Q: What does r2SCAN give for Ca1 Ir5 P2 (#71)?
A: The minimum Ir–P interatomic distance is 2.24 Å and the minimum Ca–P interatomic distance is 3.06 Å.

Q: What does r²SCAN+rVV10 give for Pd1 Te2 Zr1 (#14)?
A: The minimum Pd–Te interatomic distance is 2.67 Å and the minimum Pd–Zr interatomic distance is 2.82 Å.

Q: What does r2SCAN give for Ge1 La1 Rh1 Y1 (#38)?
A: The minimum La–Rh interatomic distance is 2.54 Å, the minimum Rh–Ge interatomic distance is 2.63 Å and the minimum Y–Ge interatomic distance is 2.93 Å.

Task: estimate the r2SCAN result for Am1 Na1 O4 P1 (#156).
Answer: minimum P–O interatomic distance 1.52 Å, minimum Na–O interatomic distance 2.20 Å and minimum Am–O interatomic distance 2.42 Å

Q: What does r2SCAN give for Ba3 Ir2 O9 Y1 (#164)?
A: The minimum Ir–O interatomic distance is 1.96 Å, the minimum Y–O interatomic distance is 2.20 Å and the minimum Ba–O interatomic distance is 2.88 Å.

Q: What does r2SCAN give for Ag3CmF7 (#8)?
A: The minimum Ag–F interatomic distance is 2.23 Å and the closest curium–fluorine separation is 2.25 Å.

Task: estimate the r²SCAN+rVV10 result for C6H5FN2O4 (#7).
Answer: minimum H–O interatomic distance 1.01 Å, minimum H–N interatomic distance 1.03 Å, minimum C–H interatomic distance 1.08 Å, minimum C–O interatomic distance 1.22 Å, minimum C–F interatomic distance 1.33 Å and minimum C–N interatomic distance 1.36 Å

Q: What does r²SCAN+U give for F5 Na1 W1 (#15)?
A: The minimum W–F interatomic distance is 1.93 Å and the minimum Na–F interatomic distance is 2.22 Å.

Task: estimate the r2SCAN result for Hf2 N4 Th1 (#63).
Answer: minimum Hf–N interatomic distance 2.16 Å and minimum Th–N interatomic distance 2.34 Å

Q: What does r2SCAN give for ordered Hf0.75Zr0.25Zn (#123)?
A: The minimum Hf–Zn interatomic distance is 2.83 Å and the minimum Zr–Zn interatomic distance is 2.88 Å.

Q: What does r2SCAN give for As3 S2 Sn1 Y6 (#12)?
A: The minimum Y–As interatomic distance is 2.83 Å, the minimum Y–S interatomic distance is 2.83 Å and the minimum Y–Sn interatomic distance is 2.97 Å.

Q: What does r²SCAN+U give for CrNpO4(OH)2 (P-1)?
A: The minimum O–H interatomic distance is 0.97 Å, the minimum Np–O interatomic distance is 1.90 Å and the minimum Cr–O interatomic distance is 1.96 Å.

Q: What does r2SCAN give for Ag2 Ba1 Eu1 F2 S2 (#99)?
A: The minimum Eu–F interatomic distance is 2.48 Å, the minimum Ba–F interatomic distance is 2.64 Å and the minimum Ag–S interatomic distance is 2.69 Å.

Task: estimate the r2SCAN result for Ba2SrGa2Al3 (P63/mmc).
Answer: minimum Ga–Al interatomic distance 2.71 Å, minimum Ba–Ga interatomic distance 3.38 Å and minimum Sr–Ga interatomic distance 3.75 Å

Q: What does r2SCAN give for Ni1 S4 Y5 (#12)?
A: The minimum Y–Ni interatomic distance is 2.69 Å and the minimum Y–S interatomic distance is 2.75 Å.

Q: What does r²SCAN+rVV10 give for P4 S6 (#11)?
A: The minimum P–S interatomic distance is 1.93 Å.

Q: What does r2SCAN give for In1 Pt5 (#12)?
A: The distance between nearest platinum atoms is 2.80 Å and the minimum Pt–In interatomic distance is 2.82 Å.

Q: What does r²SCAN+rVV10 give for Ag1 Sn1 Te2 (#166)?
A: The minimum Ag–Te interatomic distance is 2.96 Å and the minimum Sn–Te interatomic distance is 3.06 Å.

Q: What does r²SCAN+rVV10 give for Cs2 Gd1 Na1 P2 (#72)?
A: The minimum Gd–P interatomic distance is 2.77 Å, the minimum Na–P interatomic distance is 3.00 Å and the minimum Cs–P interatomic distance is 3.62 Å.

Q: What does r²SCAN+U give for PbCoPuO6 (P-31c)?
A: The minimum Co–O interatomic distance is 1.92 Å, the minimum Pu–O interatomic distance is 2.01 Å and the minimum Pb–O interatomic distance is 2.51 Å.

Q: What does r2SCAN give for HfSe (P63/mmc)?
A: The minimum Hf–Se interatomic distance is 2.73 Å.

Task: estimate the r2SCAN result for Ir1 La6 Rh1 (#163).
Answer: minimum La–Ir interatomic distance 2.87 Å and minimum La–Rh interatomic distance 2.88 Å

Task: estimate the r2SCAN result for triclinic Ag2Mo2O7.
Answer: minimum Mo–O interatomic distance 1.70 Å and minimum Ag–O interatomic distance 2.24 Å

Q: What does r2SCAN give for Ag2 Pd5 (#166)?
A: The distance between nearest palladium atoms is 2.69 Å and the minimum Pd–Ag interatomic distance is 2.73 Å.

Task: estimate the r²SCAN+rVV10 result for Fr2 I6 Li1 Y1 (#225).
Answer: minimum Li–I interatomic distance 2.95 Å, minimum Y–I interatomic distance 3.00 Å and minimum Fr–I interatomic distance 4.21 Å

Q: What does r²SCAN+U give for Ag1 Ce1 Cl6 Cs2 (#225)?
A: The minimum Ag–Cl interatomic distance is 2.72 Å, the minimum Ce–Cl interatomic distance is 2.74 Å and the minimum Cs–Cl interatomic distance is 3.86 Å.

Q: What does r2SCAN give for As1 Ge1 Ir2 (#26)?
A: The minimum Ir–As interatomic distance is 2.43 Å and the minimum Ir–Ge interatomic distance is 2.45 Å.

Q: What does r2SCAN give for CaFe2Ni3 (P6/mmm)?
A: The minimum Fe–Ni interatomic distance is 2.41 Å and the minimum Ca–Fe interatomic distance is 2.93 Å.

Q: What does r²SCAN+rVV10 give for Ca1 Cd3 Cl8 (#166)?
A: The minimum Cd–Cl interatomic distance is 2.64 Å and the minimum Ca–Cl interatomic distance is 2.72 Å.

Q: What does r2SCAN give for Ga1 Mg1 Sn1 Y1 (#47)?
A: The minimum Mg–Sn interatomic distance is 3.11 Å and the minimum Y–Ga interatomic distance is 3.11 Å.

Q: What does r2SCAN give for Pd1 Rh4 Y5 (#123)?
A: The minimum Y–Rh interatomic distance is 2.95 Å and the minimum Y–Pd interatomic distance is 3.02 Å.

Q: What does r2SCAN give for Ag1 La3 Pd1 (#2)?
A: The distance between nearest silver atoms is 2.87 Å, the distance between nearest palladium atoms is 2.93 Å and the minimum La–Pd interatomic distance is 2.96 Å.